Measurements on Fe (Im-3m) find a = 2.866 Å (bcc, bulk). According to DFT-PBE, bcc Fe (space group Im-3m) has a lattice constant a of 2.834 Å.
At the DFT-r2SCAN level, substitutional Al on the Zn site in cubic Mg3ZnO4 (space group Pm-3m) (site fraction 1/4) shows a lattice constant a of 4.230 Å, an average bond length at the dopant site (6 nearest neighbors) of 1.940 Å and a per-atom volume change ΔV/V0 of 0.797 %.
According to DFT-PBE, monoclinic Sc4AlInN6 (space group C2) has a lattice constant a of 5.508 Å, a b lattice parameter of 9.542 Å and a lattice parameter c of 5.467 Å.
Experiment gives W (Im-3m) a = 3.155 Å (bcc). At the DFT-PBE level, body-centered cubic W shows a lattice constant a of 3.185 Å.
At the DFT-PBE level, Ba2ScTaS6 (space group R-3) shows a lattice constant a of 7.045 Å, a lattice parameter c of 16.84 Å, a volumetric mass density of 4.769 g cm⁻³, a mean nearest-neighbor separation of 2.598 Å and a minimum atomic pair distance r_min of 2.445 Å.
According to DFT-PBEsol, substitutional Ga on the In site in wurtzite InN (site fraction 1/18) has a lattice constant a of 3.520 Å, a lattice parameter c of 5.693 Å, an average bond length at the dopant site (4 nearest neighbors) of 1.986 Å and a per-atom volume change ΔV/V0 of -1.647 %.
At the DFT-PBEsol level, HfZrO4 (space group Cmmm) shows a lattice constant a of 6.827 Å, a b lattice parameter of 6.842 Å and a lattice parameter c of 3.220 Å.
At the DFT-PBEsol level, Ca2TiSiO6 (space group P4/mmm) shows a lattice constant a of 3.747 Å, a lattice parameter c of 7.336 Å, a volumetric mass density of 4.064 g cm⁻³, a mean nearest-neighbor separation of 1.964 Å and a mean separation ⟨d⟩ between silicon and its 6 closest neighbors of 1.822 Å.